Calculated properties

With optB86b-vdW, we obtain for Heusler SnTiCo2 (Fm-3m) a magnetic moment of 0.50 μB/atom. In experiments on it, the saturation moment per atom is 0.472 μB (Heusler, L2_1).